First-principles data

According to B2GP-PLYP-D3(BJ)//ωB97X-D3(BJ), the gas-phase ion-pair formation e⁻ + SnCl3(StBu) → SnCl2(StBu)⁺ + Cl⁻ + e⁻ (remark: not checked against measurements) has a thermochemical threshold at 0 K of 7.57 eV.

According to r2SCAN-D4//ωB97X-D3(BJ), the dissociative (e,2e) ionization of gas-phase InH3(AsH3) to AsH3⁺ and neutral InH3 (remark: not checked against measurements) has a thermochemical threshold at 0 K of 10.06 eV.

At the CCSD(T)//ωB97X-D3(BJ) level, the SiF(NH2)2⁻ + NH2 channel of dissociative attachment to SiF(NH2)3 in the gas phase (remark: not checked against measurements) shows a thermochemical threshold at 0 K of 3.77 eV.

According to ωB97M-V//ωB97X-D3(BJ), the gas-phase DEA reaction AlH2 + e⁻ → AlH + H⁻ (remark: not checked against measurements) has a thermochemical threshold at 0 K of 1.16 eV.

According to B2GP-PLYP-D3(BJ)//ωB97X-D3(BJ), the gas-phase dissociative electron attachment e⁻ + GeCl3(NMe2) → GeCl2(NMe2) + Cl⁻ (remark: not checked against measurements) has a thermochemical threshold at 0 K of 0.24 eV.

At the B2GP-PLYP-D3(BJ)//ωB97X-D3(BJ) level, the gas-phase dissociative electron attachment e⁻ + TiH2Cl → TiH2 + Cl⁻ (remark: not checked against measurements) shows a thermochemical threshold at 0 K of 1.20 eV.

According to CCSD(T)//ωB97X-D3(BJ), the gas-phase dissociative electron attachment e⁻ + SeH(SiH3) → Se(SiH3)⁻ + H (remark: not checked against measurements) has a thermochemical threshold at 0 K of 0.60 eV.

According to CCSD(T)//ωB97X-D3(BJ), the dissociative (e,2e) ionization of gas-phase AlH3(NH3) to NH3⁺ and neutral AlH3 (remark: not checked against measurements) has a thermochemical threshold at 0 K of 11.26 eV.

At the ωB97M-V//ωB97X-D3(BJ) level, the appearance of F⁺ from gaseous NbFCl4 under electron impact (co-products: NbCl4 + 2 e⁻) (remark: not checked against measurements) shows a thermochemical threshold at 0 K of 21.84 eV.

According to ωB97M-V//ωB97X-D3(BJ), the gas-phase dissociative ionization e⁻ + SiMe3(NHMe) → SiMe2(NHMe) + CH3⁺ + 2 e⁻ (remark: not checked against measurements) has a thermochemical threshold at 0 K of 13.70 eV.

At the PBE0-D3(BJ)//ωB97X-D3(BJ) level, the gas-phase dissociative ionization e⁻ + SiBr2I → SiBr2⁺ + I + 2 e⁻ (remark: not checked against measurements) shows a thermochemical threshold at 0 K of 10.77 eV.

According to B2GP-PLYP-D3(BJ)//ωB97X-D3(BJ), the gas-phase dissociative ionization e⁻ + RuMeF3 → RuF3 + CH3⁺ + 2 e⁻ (remark: not checked against measurements; a ground state's spin is unsure) has a thermochemical threshold at 0 K of 11.82 eV.

At the r2SCAN-D4//ωB97X-D3(BJ) level, the gas-phase dissociative ionization e⁻ + ScCl2(OiPr) → ScCl(OiPr) + Cl⁺ + 2 e⁻ (remark: not checked against measurements) shows a thermochemical threshold at 0 K of 18.33 eV.

According to PBE0-D3(BJ)//ωB97X-D3(BJ), the gas-phase dissociative ionization e⁻ + BOF2 → BF2 + O⁺ + 2 e⁻ (remark: not checked against measurements) has a thermochemical threshold at 0 K of 19.47 eV.

According to ωB97M-V//ωB97X-D3(BJ), the gas-phase ion-pair formation e⁻ + Rh(acac)(C2H4)2 → Rh(acac)(C2H4)⁻ + C2H4⁺ + e⁻ (acac: acetylacetonato) (remark: not checked against measurements) has a thermochemical threshold at 0 K of 10.81 eV.

According to ωB97M-V//ωB97X-D3(BJ), the SiH2⁺ + C2H4 + 2e⁻ channel in electron ionization of gas-phase SiH2(C2H4) (remark: not checked against measurements) has a thermochemical threshold at 0 K of 10.93 eV.

According to PBE0-D3(BJ)//ωB97X-D3(BJ), the SiCl⁺ + NH3 + 2e⁻ channel in electron ionization of gas-phase SiCl(NH3) (remark: not checked against measurements) has a thermochemical threshold at 0 K of 8.40 eV.

At the r2SCAN-D4//ωB97X-D3(BJ) level, the gas-phase dissociative electron attachment e⁻ + MoH4 → MoH3⁻ + H (remark: not checked against measurements) shows a thermochemical threshold at 0 K of 1.42 eV.

According to B2GP-PLYP-D3(BJ)//ωB97X-D3(BJ), the gas-phase ion-pair dissociation e⁻ + ReO2F3 → ReO2F2⁺ + F⁻ + e⁻ (remark: not checked against measurements) has a thermochemical threshold at 0 K of 9.94 eV.

According to ωB97M-V//ωB97X-D3(BJ), the gas-phase dissociative electron attachment e⁻ + C2F5CH2OH → CF3CF2CH2O⁻ + H (parent molecule: 2,2,3,3,3-pentafluoro-1-propanol) (remark: not checked against measurements) has a thermochemical threshold at 0 K of 1.86 eV.

According to PBE0-D3(BJ)//ωB97X-D3(BJ), the Zr(NH2)2⁻ + NH2 channel of dissociative attachment to Zr(NH2)3 in the gas phase (remark: not checked against measurements) has a thermochemical threshold at 0 K of 3.99 eV.

According to PBE0-D3(BJ)//ωB97X-D3(BJ), the gas-phase dissociative electron attachment e⁻ + SnMe(vinyl) → Sn(vinyl) + CH3⁻ (remark: not checked against measurements) has a thermochemical threshold at 0 K of 2.40 eV.

At the CCSD(T)//ωB97X-D3(BJ) level, the gas-phase dissociative electron attachment e⁻ + WOI → WO + I⁻ (remark: not checked against measurements; some of this molecule's thresholds have a large triples correction; a ground state's spin is unsure) shows a thermochemical threshold at 0 K of 0.02 eV.

At the r2SCAN-D4//ωB97X-D3(BJ) level, the gas-phase dissociative ionization e⁻ + Sb(vinyl)Cl2 → SbCl2⁺ + C2H3 + 2 e⁻ (remark: not checked against measurements) shows a thermochemical threshold at 0 K of 10.93 eV.

According to ωB97M-V//ωB97X-D3(BJ), the gas-phase dissociative electron attachment e⁻ + AgCl(NH3) → Ag(NH3) + Cl⁻ (remark: not checked against measurements) has a thermochemical threshold at 0 K of 0.70 eV.

At the B2GP-PLYP-D3(BJ)//ωB97X-D3(BJ) level, the gas-phase ion-pair formation e⁻ + GeCl2(py) → GeCl2⁻ + pyridine⁺ + e⁻ (py: pyridine) (remark: not checked against measurements) shows a thermochemical threshold at 0 K of 8.77 eV.

At the CCSD(T)//ωB97X-D3(BJ) level, the gas-phase dissociative ionization e⁻ + Ge(NMe2) → Ge⁺ + NMe2 + 2 e⁻ (remark: not checked against measurements) shows a thermochemical threshold at 0 K of 11.03 eV.

According to PBE0-D3(BJ)//ωB97X-D3(BJ), the gas-phase dissociative ionization e⁻ + SiMe2(tBu) → SiMe2⁺ + tBu + 2 e⁻ (remark: not checked against measurements) has a thermochemical threshold at 0 K of 9.89 eV.

According to ωB97M-V//ωB97X-D3(BJ), the gas-phase dissociative electron attachment e⁻ + SiH2(nPr) → SiH(nPr) + H⁻ (remark: not checked against measurements) has a thermochemical threshold at 0 K of 1.96 eV.

At the r2SCAN-D4//ωB97X-D3(BJ) level, the appearance of Cl⁺ from gaseous RhCl(NH2) under electron impact (co-products: Rh(NH2) + 2 e⁻) (remark: not checked against measurements; a ground state's spin is unsure) shows a thermochemical threshold at 0 K of 16.62 eV.

According to ωB97M-V//ωB97X-D3(BJ), the gas-phase dissociative electron attachment e⁻ + InMe3(OMe2) → InMe2(OMe2)⁻ (as loosely held pieces) + CH3 (remark: not checked against measurements) has a thermochemical threshold at 0 K of 1.84 eV.

According to ωB97M-V//ωB97X-D3(BJ), the gas-phase ion-pair formation e⁻ + dmap → CH2NMe2⁻ + MeCHO⁺ + e⁻ (parent molecule: 1-dimethylamino-2-propoxyl radical) (remark: not checked against measurements) has a thermochemical threshold at 0 K of 10.37 eV.